Within r²SCAN+rVV10, the Re-Cu-Al compound Re2CuAl in Pmmm is found to have a D(E) averaged from about 0.2 eV below to about 0.2 eV above EF of 0.817 states/eV per atom and an average band velocity magnitude at EF of 4.804 10⁵ m/s.

the barium indium vanadium oxide Ba2InVO6 in P4/mmm was studied in rSCAN, where its D(E) averaged from about 0.2 eV below to about 0.2 eV above EF equals 0.082 states/eV per atom.

Within DFT-LDA, the Ti-Mo compound TiMo in C2/m is found to have a D(E) averaged from about 0.2 eV below to about 0.2 eV above EF of 1.200 states/eV per atom and an average band velocity magnitude at EF of 3.463 10⁵ m/s.

Within MS2, the Au-Cu-Sn compound AuCuSn2 in P-3m1 is found to have a D(E) averaged from about 0.2 eV below to about 0.2 eV above EF of 0.334 states/eV per atom and an average band velocity magnitude at EF of 11.16 10⁵ m/s.

the titanium hafnium molybdenum silicide Ti2HfMoSi4 in Pmm2 was studied in GGA-PBEsol, where its D(E) averaged from about 0.2 eV below to about 0.2 eV above EF equals 0.640 states/eV per atom.

the calcium hafnium hydride CaHfH6 in R-3m was studied in GGA-PBE, where its D(E) averaged from about 0.2 eV below to about 0.2 eV above EF equals 0.055 states/eV per atom.

Within rSCAN, the lead ruthenium tin oxide PbRu2SnO6 in P4/mmm (external pressure of 8 GPa) (remark: doubtful: the k-mesh, or the interpolation on it, may be too coarse) is found to have a D(E) averaged from about 0.2 eV below to about 0.2 eV above EF of 0.899 states/eV per atom.

the Au-In compound AuIn4 in Ccce (+1% (010) biaxial strain) was studied in SCAN, where its D(E) averaged from about 0.2 eV below to about 0.2 eV above EF equals 0.370 states/eV per atom.

Within GGA-PBEsol, the mercury copper arsenide HgCuAs in P4/nmm is found to have a D(E) averaged from about 0.2 eV below to about 0.2 eV above EF of 0.323 states/eV per atom.

Within revPBE, the Ag-Cu-Au compound AgCu2Au in P3m1 (+2.4% (10-10) biaxial strain) is found to have a D(E) averaged from about 0.2 eV below to about 0.2 eV above EF of 0.308 states/eV per atom, an average band velocity magnitude at EF of 11.04 10⁵ m/s and an average in-plane normal stress (+ tensile, − compressive) of 3.197 GPa.

Ta5CAs4 in R-3m (at 3 GPa) was studied in r²SCAN, where its D(E) averaged from about 0.2 eV below to about 0.2 eV above EF equals 0.618 states/eV per atom.

Within r²SCAN, the Ag-In-Sn compound AgInSn2 in P-6m2 (uniaxial strain ∥ [11-20]: -1%) is found to have a D(E) averaged from about 0.2 eV below to about 0.2 eV above EF of 0.427 states/eV per atom, an E(ε) − E(0) of 0.787 meV atom⁻¹ and a stress along the uniaxial loading direction (positive for tension) of -0.076 GPa.

Within WC, the hafnium silicide HfSi in Cmmm is found to have a D(E) averaged from about 0.2 eV below to about 0.2 eV above EF of 0.472 states/eV per atom and an average band velocity magnitude at EF of 4.970 10⁵ m/s.

Ti2NbVSi4 in Pmmm was studied in rSCAN, where its D(E) averaged from about 0.2 eV below to about 0.2 eV above EF equals 0.532 states/eV per atom.

Sb2Se2Te in R3m (on the lattice of Ga2Se2Te) was studied in rev-vdW-DF2, where its D(E) averaged from about 0.2 eV below to about 0.2 eV above EF equals 0.212 states/eV per atom.

Within r²SCAN, the lithium silver phosphide Li2AgP in P6_3/mmc is found to have a D(E) averaged from about 0.2 eV below to about 0.2 eV above EF of 0.056 states/eV per atom.

the Zr-Cu-Pb compound ZrCuPb in P6_3/mmc was studied in r²SCAN (remark: doubtful), where its D(E) averaged from about 0.2 eV below to about 0.2 eV above EF equals 0.308 states/eV per atom.

PtTe in R-3m was studied in DFT-LDA, where its D(E) averaged from about 0.2 eV below to about 0.2 eV above EF equals 0.494 states/eV per atom and its average band velocity magnitude at EF equals 7.638 10⁵ m/s.

Within GGA-PBE, WMoGeSi3 in P4mm is found to have a D(E) averaged from about 0.2 eV below to about 0.2 eV above EF of 0.092 states/eV per atom.

Within r²SCAN, the zirconium vanadium sulfide ZrVS4 in P-6m2 (+1% biaxial strain parallel to (0001), zero out-of-plane strain) is found to have a D(E) averaged from about 0.2 eV below to about 0.2 eV above EF of 0.174 states/eV per atom, a spin polarisation of the electronic states near the Fermi level of 40.21 % and a largest atomic spin magnetic moment of 1.085 μB.

Within PW91, CsCl-type HfCo is found to have a D(E) averaged from about 0.2 eV below to about 0.2 eV above EF of 0.868 states/eV per atom, an average band velocity magnitude at EF of 3.735 10⁵ m/s, a spin polarisation of the electronic states near the Fermi level of 1.61 % and a largest atomic spin magnetic moment of 0.872 μB.

Within r²SCAN, the Sr-Zr-Pt-Ga compound SrZrPt2Ga2 in Imm2 (external pressure of 0.5 GPa) is found to have a D(E) averaged from about 0.2 eV below to about 0.2 eV above EF of 0.547 states/eV per atom.

Within r²SCAN+rVV10, Co3NiSiPb in P3m1 is found to have a D(E) averaged from about 0.2 eV below to about 0.2 eV above EF of 0.684 states/eV per atom, a spin polarisation of the electronic states near the Fermi level of -54.10 % and a largest atomic spin magnetic moment of 1.366 μB.

ordered W0.5Mo0.5Si2 in C2/m (+2.25% biaxial strain parallel to (001), zero out-of-plane strain) was studied in DFT-LDA, where its D(E) averaged from about 0.2 eV below to about 0.2 eV above EF equals 0.118 states/eV per atom.